RbBrCl₂ (R3̄m, #166), +2% biaxial strain in the (0001) plane | evGW@r2SCAN | computed minimum direct energy gap: 6.586 eV
SiNH₆F (R3m, #160), at 2 GPa | MACE-MPA-0+D3(BJ) (machine-learned potential) | average volume per atom: 9.4 Å³ per atom
NiCo₅Te₈ (F4̄3m, #216) | MACE-MPA-0 (machine-learned potential) | G_VRH: 39.47 GPa | Young's modulus E in the Hill approximation: 103.2 GPa | elastic stiffness constant C11: 151.8 GPa | elastic stiffness constant C12: 57.93 GPa | elastic stiffness constant C44: 35.14 GPa | Hill-averaged Poisson ratio: 0.307
C₆H₇ClO₃ (P1, #1) | DFT-r2SCAN (remark: doubtful: it includes the strain energy of another functional's geometry) | ΔEf: -0.29 eV per atom
ordered Mg₀.₅Zn₀.₅Te₀.₂₅S₀.₇₅ (Cm, #8) | LDA+U | me*: 0.17 mₑ
Fe5Co2Ni (I4/mmm), +2% biaxial strain in the (001) plane | DFT-r2SCAN | average volume per atom: 11.7 Å³ per atom
IrCu4 (Immm) | BLYP (remark: doubtful: it includes the strain energy of another functional's geometry) | ΔEf: 0.13 eV per atom
Rh₅Hf (Cmmm, #65) | DFT-PBEsol | electronic DOS in a window of about ±0.2 eV centered on the Fermi energy: 1.145 states/eV per atom